formula; space group; case; functional; specific surface energy [J/m2]
GdTaO3; P2_1, No. 4; (10-2) facet; r2SCAN; 1.73
TiTe3; P2_1/m, No. 11; (10-1) facet; r²SCAN+rVV10; 0.25